Simulation summary

Cs<sub>3</sub>TlF<sub>6</sub> (P2<sub>1</sub>/c)
functional: r2SCAN, of the electrons alone, at long wavelengths
refraction index: 1.510
birefringence: 0.005

LuAlF<sub>6</sub> (P2<sub>1</sub>/c)
functional: r2SCAN, of the electrons alone, at long wavelengths
refraction index: 1.402
birefringence: 0.001